RbLiZnSe₂ in I-4m2, Sb_Se center, 1 in 18 by HSE06 → calculated maximum gap around the Fermi energy 1.292 eV, calculated HOMO-LUMO gap 1.292 eV, total spin magnetic moment of the cell 1 Bohr magnetons, maximum local spin moment 0.355 Bohr magnetons
Mg₃Ru in I4/mmm, Ru_Mg (q = 0) center (site 2 of 3), 32-atom cell, Ru-rich by PET-OMAD-S (machine-learned potential) (remark: doubtful: the cell isn't fully relaxed) → formation energy 0.94 eV
Zr₂NiGe₂ in C2/m by LDA (remark: doubtful: it includes the strain energy of another functional's geometry) → E_f -0.83 eV atom⁻¹
Ag₂Te₂S in C2/m by HSE06 (remark: doubtful: it includes the strain energy of another functional's geometry) → E_f 0.01 eV atom⁻¹
Rb4HfTe4 in I-42m, (110) surface, 5.2 Å film by N12 → ionization energy 3.54 eV
Hf₂Sn₂S₇Se in P3m1, V_Sn (q = 0) center (next to 3 S and 3 Se), 36-atom cell, from the pure elements by r2SCAN+D3(BJ) → formation energy 3.00 eV
Zr6AuGa in Pm-3, Si substituting for Ga, 1 in 4 by HSE06 → density of states N(E) averaged over approximately EF ± 0.4 eV 0.687 states/eV per atom
Ta₂VW₃ (110) surface in P4/mmm, 8.9 Å film by r2SCAN → vacuum work function 4.84 eV
ScAl2 in P63/mmc, Y substituting for Sc, 1 in 12 by MACE-MPA-0 (machine-learned potential) → energy of substitution -0.01 eV
Cu₃AsS₄ in P-43m, Be_Cu center, 1 in 12 by PBEsol → density of states N(E) averaged over approximately EF ± 0.4 eV 0.370 states/eV per atom
SrMg₄La₅ in P4/mmm, Y_La center (8-fold site), 1 in 20 by HSE06 → density of states N(E) averaged over approximately EF ± 0.4 eV 0.914 states/eV per atom
AlTiNbO₆ in Cc, Ge_Al center, 1 in 4 by BEEF-vdW (remark: doubtful: it includes the strain energy of another functional's geometry) → energy of substitution 4.44 eV